DFT results

Au$_{3}$Zn (11$\bar{2}$0) [P$\bar{6}$m2] (4.4 Å thick) was studied in DFT-HSE06 (remark: doubtful), where its work function Φ equals 4.70 eV.

SrZn$_{2}$In (11$\bar{2}$0) [R3m] (8.8 Å thick) was studied in DFT-r2SCAN, where its work function Φ equals 3.54 eV.

A (101) surface slab of Th$_{2}$Ge (thickness ≈ 12 Å, Zn substituted for the outermost Ge) was studied in DFT-r2SCAN, where its work function Φ equals 3.06 eV.

TiTaMo$_{2}$ (110) [P4mm] (8.9 Å thick) was studied in DFT-HSE06, where its work function Φ equals 4.64 eV.

Within DFT-r2SCAN, CrPd$_{3}$Cu$_{3}$ (0001) [P6$_{3}$/m] (4.4 Å thick) (remark: not the ground state) is found to have a work function Φ of 4.91 eV.

Within DFT-HSE06, In$_{2}$SbTe (110) [P4/mmm] (12.2 Å thick) (remark: doubtful) is found to have a work function Φ of 4.39 eV.

Within DFT-HSE06, the (110) surface of La2H5 [I41/amd] (9.7 Å film) is found to have a work function Φ of 1.66 eV.

Au$_{5}$CuSn$_{6}$ (11$\bar{2}$0) [P$\bar{3}$1m] (7.4 Å thick) was studied in optPBE-vdW, where its work function Φ equals 4.39 eV.

The (001) surface of ZrAg4 [Immm] (21.8 Å film) was studied in HISS, where its work function Φ equals 3.35 eV.

A 2D form of NiSe (nickel selenide) [R$\bar{3}$m] (3-layer-thick film) was studied in DFT (LDA), where its work function Φ equals 4.74 eV.

V$_{4}$NiGa (100) [Cmmm] (3.9 Å thick) was studied in DFT-PBEsol, where its work function Φ equals 4.47 eV.

The (11-20) surface of NiAgCu2Al6 [P3m1] (8.3 Å film) was studied in DFT-HSE06, where its work function Φ equals 4.66 eV.

Within DFT-r2SCAN, the (10-10) surface of BaMgAu [P-62m] (21.0 Å film) is found to have a work function Φ of 2.18 eV.

Within DFT-HSE06, Nb$_{3}$W$_{4}$Mo$_{4}$ (100) [C2/m] (14.3 Å thick) is found to have a work function Φ of 4.37 eV.

Within optB88-vdW, La$_{2}$BiTe (11$\bar{2}$0) [R$\bar{3}$m] (4.6 Å thick) is found to have a work function Φ of 3.19 eV.

Within DFT-r2SCAN, CoNi$_{2}$Sn$_{4}$ (001) [C2/m] (5.0 Å thick) is found to have a work function Φ of 4.24 eV.

ScTi$_{2}$Sb (001) [Cmcm] (8.0 Å thick) was studied in DFT-r2SCAN, where its work function Φ equals 3.92 eV.

Within rMS-RPBEl, AgCu (11$\bar{2}$0) [R$\bar{3}$m] (5.5 Å thick) is found to have a work function Φ of 3.98 eV.

A (110) surface slab of RhPtPd$_{2}$Ga$_{2}$ (~7 Å thick, indexed on the ordered crystal's axes, outermost Ga replaced by In) was studied in SG4, where its work function Φ equals 4.35 eV.

The (110) surface of RhPt2Ni2Al5 [P4/mmm] (6.2 Å film) was studied in DFT-r2SCAN (remark: doubtful: the k-mesh, or the interpolation on it, may be too coarse), where its work function Φ equals 4.88 eV.

A (001) surface slab of Pt$_{5}$Ni$_{4}$ (roughly 8 Å in thickness, a {210} face of the cubic parent, outermost nickel substituted with iridium) was studied in DFT-PBEsol, where its work function Φ equals 5.30 eV.

Within DFT-PBEsol, HfCu$_{2}$ (10$\bar{1}$1) [P6/mmm] (20.1 Å thick) is found to have a work function Φ of 4.25 eV.

Within DFT-HSE06, a (11$\bar{2}$0) surface slab of KZrTe$_{2}$ (~8 Å thick, indexed on the ordered crystal's axes, outermost K replaced by Na) is found to have a work function Φ of 3.97 eV.

Within DFT-PBEsol, Zr$_{3}$Mn$_{2}$Zn (110) [P4/mmm] (4.5 Å thick) is found to have a work function Φ of 3.91 eV.

NbW$_{2}$Ge$_{2}$Si$_{4}$ (110) [I4mm] (4.6 Å thick) was studied in r2SCAN+SOC, where its work function Φ equals 4.48 eV.

Within DFT-HSE06, LaIrNi$_{2}$ (11$\bar{2}$0) [R3m] (4.2 Å thick) (remark: doubtful) is found to have a work function Φ of 3.93 eV.

Within DFT-r2SCAN, LaY$_{2}$ScIn$_{4}$ (11$\bar{2}$0) [R$\bar{3}$m] (13.1 Å thick) is found to have a work function Φ of 3.49 eV.

An Y-on-Hf substitution (site 2 of 3) in a sheet of Hf$_{3}$TiS$_{4}$Se$_{4}$ (site fraction 1/9) was studied in DFT-r2SCAN (remark: doubtful), where its work function Φ equals 6.39 eV.

RhPt$_{2}$Al$_{3}$ (110) [P4/mmm] (10.3 Å thick) was studied in optB86b-vdW, where its work function Φ equals 5.02 eV.

tetragonal SFMO (100) [I4/m] (11.0 Å thick) was studied in DFT-r2SCAN (remark: doubtful), where its work function Φ equals 4.01 eV.

VRh$_{3}$Ga$_{2}$ (110) [P4/mmm] (4.0 Å thick) was studied in r2SCAN+SOC, where its work function Φ equals 4.65 eV.

A sheet of GeSbTe3 [P21/m] (2 layers) was studied in DFT (LDA), where its work function Φ equals 5.12 eV.